{"formula": "pair of neutral Mn and Y atoms in vacuum", "case": "lowest electronic state found, spin-unrestricted", "xc": "scalar-relativistic r2SCAN", "expectation value of the S² operator with the atoms 0.6 Å apart": 0.06, "expectation value of the S² operator with the atoms 0.7 Å apart": 0.49, "expectation value of the S² operator with the atoms 0.8 Å apart": 0.00, "expectation value of the S² operator with the atoms 0.9 Å apart": 0.00, "expectation value of the S² operator with the atoms 1 Å apart": 0.00, "expectation value of the S² operator with the atoms 1.1 Å apart": 0.00}
{"formula": "Y-doped wurtzite Ga0.75Sc0.25N with Y on 16.7% of cation sites", "case": "stress-free, one quasi-random Ga28Sc12Y8N48 cell, uniform polarization reversal through the layered hexagonal structure", "xc": "HSE06 on r2SCAN+rVV10 geometries", "theoretical electronic band gap (at the transition state) [eV]": 2.42}
{"formula": "polar dissociation of an isolated Si(SiH3)F molecule to SiF⁺ and SiH3⁻ by electron impact", "xc": "B2GP-PLYP-D3(BJ)//ωB97X-D3(BJ)", "remark": "not checked against measurements", "thermochemical threshold E_th(0 K) [eV]": 8.43}
{"formula": "the gas-phase dissociative electron attachment e⁻ + AlCl3(NMe3) → AlCl2(NMe3)⁻ + Cl", "xc": "B2GP-PLYP-D3(BJ)//ωB97X-D3(BJ)", "remark": "not checked against measurements", "thermochemical threshold E_th(0 K) [eV]": 4.22}
{"formula": "bixbyite indium oxide", "case": "Cl_i", "xc": "r2SCAN with HSE06 band edges", "remark": "a lower state may be missing; a charge may not be stable", "ZPL position for hole capture by a center of charge -1 [eV]": 1.84, "relaxation energy for hole capture in charge state -1 [eV]": 0.70, "avg. phonon energy (h⁺ capture at q = -1) [meV]": 30, "lower bound on the HR factor for hole capture at charge -1": 23.1, "classical barrier ΔE_b for non-radiative hole capture in the -1 charge state [eV]": 0.46, "FWHM at 300 K of the luminescence from hole capture by a centre of charge -1 [eV]": 0.47}
{"formula": "NF3 adsorption complex on hydroxylated rutile SnO2(110) (4.7 terminal OH/nm², 4.7 bridging OH/nm²)", "case": "coverage 0.78 per nm², intact", "xc": "ωB97M-V//r2SCAN+rVV10", "remark": "not checked against measurements; depends on the slab's thickness", "energy of adsorption, negative when adsorption is favorable [eV]": -0.25}
{"formula": "appearance of Br⁺ from gaseous GaFBr under electron impact (co-products: GaF + 2 e⁻)", "xc": "ωB97M-V//ωB97X-D3(BJ)", "remark": "not checked against measurements", "thermochemical threshold E_th(0 K) [eV]": 12.91}
{"formula": "amorphous SiO2 with 4.1 OH/nm²", "case": "MoO2Cl2 adsorbed on a full inhibitor layer of CF3COOH (bound by CF3COOH + OH* → C2O2F3* + H2O; 3.4 per nm²), less one molecule per cell,, 1.45 nm² cell", "xc": "transition-state theory on r2SCAN+rVV10", "remark": "not checked against measurements; one patch of a glass that a learned potential made; the slab has a lower form; with estimated vibrations", "k_B T² d ln k_des/dT for molecular desorption at 400 °C [eV]": 0.59, "log₁₀ of the Arrhenius prefactor for desorption of the intact molecule, in s⁻¹, at 400 °C": 16.4, "log10 k_des (k_des in s⁻¹) for desorption of the intact molecule at 250 °C": 10.7, "log10 k_des (k_des in s⁻¹) for desorption of the intact molecule at 400 °C": 12.0, "log10 k_des (k_des in s⁻¹) for desorption of the intact molecule at 550 °C": 12.8}
{"formula": "F-adsorbed Cu(110) (θ = 11.2 F/nm², initially adsorbate-free surface)", "case": "removal of one surface atom as CuF2(g), 0.72 nm² cell", "xc": "rev-vdW-DF2//r2SCAN+rVV10", "remark": "not checked against measurements; a rebuilt layer, which a real surface needn't reach; an upper bound", "E_removal (easiest site found, any ligands from the surface) [eV]": 2.78}
{"formula": "the aqueous cleavage of the Si-Si bond of Si(OH)3-SiH3 (a cluster model of silicon) by OH⁻", "case": "6 further explicit waters, etchant at 1 mol/L, associative path", "xc": "LC-ωPBE-D3(BJ)/SMD//B3LYP-D4", "remark": "this method missed its lab check", "reactant-complex free energy at 25 °C, referenced to the free reactants [kJ mol⁻¹]": -19.3, "Gibbs free energy difference ΔG at 25 °C of transition state 1 (Si-O formation accompanied by H transfer) with respect to the sum of the isolated reactants [kJ mol⁻¹]": 38.6, "ΔG(INT1, adduct) at 25 °C relative to separated reactants [kJ mol⁻¹]": 16.5, "free energy of the second transition state (Si–Si bond breaking) with respect to the isolated reactants at 25 °C [kJ mol⁻¹]": 31.3, "Gibbs free energy change at 25 °C from the separated reactants to the second intermediate, with the bond broken and a new group bonded to the central atom [kJ mol⁻¹]": -7.5, "Gibbs free energy change at 25 °C from the isolated reactants to the third transition state (transfer of hydrogen) [kJ mol⁻¹]": -0.4}
{"formula": "adsorbate-free TiN(100) paired with non-crystalline Al2O3 bearing 7.2 OH per square nanometre", "case": "initial uptake of WF6 with no inhibitor, precursor at 10 Pa", "xc": "transition-state theory on r2SCAN+rVV10 (no better than guessing on published processes)", "remark": "this method missed its lab check on sticking probabilities; first steps on ideal surfaces, not a film's selectivity; one patch of a glass that a learned potential made; the slab has a lower form; this approach missed its lab check on selectivity; uptake on Al2O3 may be too high; uptake on TiN(100) may be too high", "log₁₀(r(TiN(100))/r(Al2O3)), T = 250 °C": 0.0, "log₁₀(r(TiN(100))/r(Al2O3)), T = 400 °C": 0.3, "log₁₀(r(TiN(100))/r(Al2O3)), T = 550 °C": 0.8}
{"formula": "vacant O site near the boundary between non-crystalline HfO2 and non-crystalline SiO2", "case": "0.3 Å into the amorphous HfO2 from interface 1, total charge +1, reaction: H in the O vacancy → the vacancy + H on a nearby anion", "xc": "r2SCAN", "remark": "one path at one site in one model; the products have a lower arrangement; only H's modes are counted, with one too many at the saddle; not checked against measurements", "ΔE_ZPE‡ (forward, H) [eV]": -0.062, "ΔE_ZPE‡ (forward, D) [eV]": -0.044, "zero-point shift of the backward barrier, protium [eV]": -0.098, "ΔZPE of the reverse barrier with deuterium [eV]": -0.070, "zero-point energy correction to the reaction energy, with hydrogen [eV]": 0.037, "ΔZPE of reaction for D [eV]": 0.026}
{"formula": "wurtzite ZnO", "sg": "P63mc", "case": "Ge on Zn's site", "xc": "r2SCAN", "shortest Ge–O bond length, q = +2 [Å]": 1.78, "Ge off-site displacement, q = +2 [Å]": 0.01}
{"formula": "a-Al2O3 with F coverage of 7.2 nm⁻²", "case": "Cl atom (bonded to B) of intact adsorbed BCl3, coverage 0.90 per nm²", "xc": "r2SCAN+rVV10", "remark": "one small patch, and a learned potential made the glass; the surface is metastable, as it has a lower form; partly dissociated, with a bond stretched by over 18%; at best metastable, as a reacted form is lower; a bond of the surface opens", "internuclear distance of the chlorine-boron bond [Å]": 1.78, "height h above the top non-H atom of the adsorbate-free slab [Å]": 1.8}
{"formula": "vacant O site near the boundary between non-crystalline Al2O3 and non-crystalline InGa3Zn2O8", "case": "2.6 Å into the amorphous InGa3Zn2O8 from interface 1, total charge +1, reaction: H in the O vacancy → the vacancy + H on a nearby anion", "xc": "HSE06 + transition-state theory with a kT/h prefactor", "remark": "one path at one site in one model; not checked against measurements", "log10 of the ZPE-corrected forward rate constant in s⁻¹ at 125 °C": 2.0, "log10 of the ZPE-corrected forward rate constant in s⁻¹ at 400 °C": 6.7}
{"formula": "the gas-phase reaction HfEtCl3 → HfHCl3 + C2H4", "xc": "transition-state theory on CCSD(T)//PBE0-D3(BJ)", "remark": "not checked against measurements; the saddle lies below the separated products", "log10 k∞ (s⁻¹) at 200 °C": -2.3, "log10 k∞ (s⁻¹) at 300 °C": 0.3, "log10 k∞ (s⁻¹) at 400 °C": 2.2}